Calculations on gamma-NaFeO₂ (starting from the P212121 structure) with optB86b-vdW (remark: not the ground state) yield a largest on-site spin moment of 3.927 μB and a relative total energy (P41212 phase taken as zero) of 0.00 meV per atom. As measured, NaFeO2 (β, Pna21) has an ordered moment of 4.2 μB (for Fe, 290 K).